Computed values

crystal & symmetry & method & result \\
\hline
C₁₂H₁₄N₄O₄Zn & C2/c & r2SCAN+rVV10 & average Bader volume per Zn atom 8.9 Å³; average Bader volume per C atom 8.9 Å³; average Bader volume per O atom 16.7 Å³; average Bader volume per N atom 11.8 Å³; average Bader volume per H atom 6.7 Å³ \\
BeAl2B28 & P1 & r2SCAN & average Bader volume per Be atom 2.2 Å³; average Bader volume per Al atom 4.1 Å³; average Bader volume per B atom 8.3 Å³ \\
SrPtAl3 & Pnma & r2SCAN & average Bader volume per Sr atom 19.4 Å³; average Bader volume per Pt atom 38.9 Å³; average Bader volume per Al atom 14.7 Å³ \\
La₇SnCl₁₂ & R-3 & r2SCAN+rVV10 & average Bader volume per La atom 23.1 Å³; average Bader volume per Sn atom 41.3 Å³; average Bader volume per Cl atom 31.5 Å³ \\